Computed values

crystal & space group & system & functional & remark & electron effective mass [electron masses] & measured \\
\hline
InGa4AlP6 & Pmm2 & +2% uniaxial strain along [001] & HSE06 & - & 0.39 & - \\
GeIF3 & Cmc2_1 & under an applied pressure of 3 GPa & optB88-vdW & - & 0.48 & - \\
SnCs2O2 & P-1 & lattice parameters set to Cs2PbO2 values & GGA-PBEsol & - & 0.80 & - \\
InScY6N8 & P2/m & +1.6% uniaxial deformation along [100] & GGA-PBEsol & - & 0.21 & - \\
Pb2CdSnSe4 & R-3m & - & HISS & - & 0.16 & - \\
Se & C222_1 & -3% strain along [010], no Poisson relaxation & HSE06+D3(BJ) & - & 0.62 & - \\
PbBeZn2Te4 & P3m1 & - & GGA-PBEsol & - & 0.66 & - \\
CoSCl & C2/m & - & r²SCAN+rVV10 & - & 0.72 & - \\
GaSc2YN4 & P1 & P1 chemical order, 54% hetero-pairs & GGA-PBEsol & doubtful: it relaxed to a cell whose proportions differ from the given one's by over 8% & 0.31 & - \\
C6H5N3OS & P2_1 & under an applied pressure of 6 GPa & N12 & doubtful & 6.63 & - \\
C4H2N4S4 & C2/c & under an applied pressure of 3 GPa & rVV10 & doubtful: two programs disagree under rVV10 & 2.16 & - \\
Sr3BaO3 & Ima2 & - & r²SCAN & doubtful & 0.37 & - \\
orthorhombic PbCsBr3 & Pnma & (010) plane strained biaxially by -1% & GGA-PBEsol & - & 0.66 & - \\
C10H11NTe & P-1 & at 1 GPa & HSE06+D3(BJ) & - & 1.75 & - \\
CF2OS & P21/c & - & rMS-RPBEl & - & 4.15 & - \\
Pb2BiNbO6 & R3 & - & r²SCAN+rVV10 & - & 0.83 & - \\
Bi2UO6 & P-3m1 & - & PBEsol+SOC & doubtful & 6.17 & - \\
GaB4As3PSb & P1 & - & BLYP+D3(BJ) & doubtful & 0.32 & - \\
YLa3Mg2O8 & Amm2 & - & MGGAC & - & 0.55 & - \\
Kr & P6_3/mmc & - & LDA (VWN) & - & 0.52 & Kr (solid, Fm-3m): electron mass 0.5 m_e (from Wannier series of methyl iodide impurity, impurity absorption spectra) \\
ZnMgO2 & Cm & +1.6% (001) biaxial strain, out-of-plane dimension fixed & PBEsol+D3 & - & 0.25 & - \\
Ga2TeSe & P6_3mc & - & r²SCAN+D3(BJ) & doubtful & 0.14 & - \\
Be4HgSSe4 & R3m & - & GGA-PBEsol & - & 0.23 & - \\
Zn4Ca2S5Te & P3 & - & GLLB-SC & - & 0.20 & - \\